DFT results

When Mg3WO6 in R-3 is calculated with r2SCAN, the formation energy is -2.75 eV/atom.